crystal & system & method & remark & domain wall energy [mJ/m²] \\
\hline
180° wall between polar domains on the (213̄0) plane of wurtzite Al₀.₉₅₄B₀.₀₄₆N & an IDB* with a kink every 2½ cells, whose step moves those kinks, one random arrangement of 216 sites & r²SCAN+rVV10 & not checked against measurements & 260 \\